{"formula": "bare (110)-oriented molybdenum surface", "case": "C atom (bonded to H, 2 C and Co; one of 3 alike) of intact adsorbed CoCp2, coverage = 0.89/nm2", "xc": "PBEsol ΔSCF on r2SCAN+rVV10 geometries", "remark": "not checked against measurements; partly dissociated, with a bond stretched by over 18%", "C 1s BE shift from C with 4 bonded H neighbors in CH4 vapor (WF of the adsorbate-free surface added) [eV]": -1.90}
{"formula": "α-cristobalite SiO2(101) with OSiMe3 and OH coverages of 2.4 and 2.4 nm⁻²", "case": "C atom (in a molecule with no bond to the surface; bonded to 3 H and C; C-C 1.54 Å; one of 5 alike) of intact adsorbed 2,2,6,6-tetramethyl-3,5-heptanedione (enol), coverage = 0.61/nm2", "xc": "HSE06 ΔSCF on r2SCAN+rVV10 geometries", "remark": "not checked against measurements; one of several forms of this termination", "core-level C 1s binding-energy shift (relative to C bonded to 3 H and C in gaseous Hthd, a weighted mean over 6 such atoms) [eV]": -0.20}
{"formula": "hydroxyl-terminated monoclinic HfO2 (-111) (terminal OH: 2.3 nm⁻², bridging OH: 2.3 nm⁻², H2O: 2.3 nm⁻²)", "case": "C atom (bonded to H and 2 C) of intact adsorbed acetylacetone (enol), coverage = 0.76/nm2", "xc": "PBEsol ΔSCF on r2SCAN+rVV10 geometries", "remark": "not checked against measurements; at best metastable, as a reacted form is lower", "shift in carbon 1s binding energy from that of carbon bonded to hydrogen and 2 carbon atoms in acetylacetone vapour [eV]": 0.14}
{"formula": "bare (0001)-oriented ruthenium surface", "case": "C atom (bonded to 3 H and C; one of 2 alike) of intact adsorbed HNEt2, coverage = 0.99/nm2", "xc": "PBEsol ΔSCF on r2SCAN+rVV10 geometries", "remark": "not checked against measurements", "core-level C 1s binding-energy shift (relative to C bonded to 3 H and C in gaseous HNEt2, after adding the adsorbate-free surface's work function) [eV]": -0.81}
{"formula": "SiO2 on the polar planes of SiC (4H polytype, model 4)", "case": "C atom (bonded to 2 H at 1.09 to 1.10 Å and 2 C at 1.61 Å; bonded to the added H; 0.5 Å into the 4H-SiC from the interface at the Si face (0001) of 4H-SiC) at a regular C-C bond with added 2 H (charge 0; 0.6 Å into the 4H-SiC from the interface at the Si face (0001) of 4H-SiC) in a stack", "xc": "PBEsol ΔSCF on HSE06 geometries", "remark": "atoms' shifts narrowly missed their lab check; one small model of the interface; the named bond stays whole, and another breaks", "C 1s core-level shift relative to the same atom in the defect-free structure [eV]": -0.46, "C 1s binding-energy shift excluding final-state screening, vs. the same atom with no defect [eV]": -0.73, "C 1s chemical shift due to final-state effects, relative to the same atom in the defect-free system [eV]": 0.27}
{"formula": "cubic AsB", "case": "carbon atom occupying an arsenic lattice site complexed with a silicon atom occupying a boron lattice site, charge 0, atom: C with 3 B at 1.72 Å and 1 Si at 1.89 Å, part of the defect", "xc": "PBEsol ΔSCF on r2SCAN geometries", "remark": "such values missed their lab check; one k-point can split like atoms by about 0.3 eV", "ΔEB(C 1s) relative to C_As (q = -1) [eV]": 0.63}
{"formula": "pristine α-Al2O3(0001)", "case": "C atom (bonded to 3 H and N; one of 6 alike) of intact adsorbed Al(NMe2)3, coverage = 0.73/nm2", "xc": "HSE06 ΔSCF on r2SCAN+rVV10 geometries", "remark": "not checked against measurements; partly dissociated, with a bond stretched by over 18%", "ΔEB(C 1s) relative to C bonded to 3 H and N in Al(NMe2)3(g) [eV]": -0.44}
{"formula": "ZrO2(-111) (monoclinic, hydroxylated, bridging OH at 4.5 nm⁻²)", "case": "C atom (in C9H17N2O3Zr; bonded to H, 2 C and Zr; one of 5 alike) of the adsorbed product of the step O-Zr(C5H5)(NMe2)2* + O3 → O-Zr(C5H5)(NMe2)(NMeCH2-OOOH)* (earlier: ZrCp(NMe2)3 binds at O-H and loses NMe2 as HNMe2), coverage = 0.75/nm2", "xc": "PBEsol ΔSCF on r2SCAN+rVV10 geometries", "remark": "not checked against measurements; the product may have lower forms", "ΔEB(C 1s) relative to C(H, 2 C, Zr) in gaseous ZrCp(NMe2)3 [eV]": -0.66}